Simulation summary

According to SCAN, a sheet of BiTeCl (+1.6% uniaxial strain along a shortest lattice vector, other dimensions held) (remark: doubtful) has an ionization potential (IP) of 6.10 eV.
According to HSEsol, a two-dimensional structure of InGaS₂ (on the lattice of InGaSe2) has an ionization potential (IP) of 6.66 eV.
At the revPBE level, a two-dimensional structure of Bi₂InSb₃Se₉ (remark: doubtful) shows an ionization potential (IP) of 5.29 eV.
At the BLYP+SOC level, a two-dimensional structure of BaSn₃O₄ (on the lattice of PbSn3O4) (remark: doubtful) shows an ionization potential (IP) of 5.23 eV.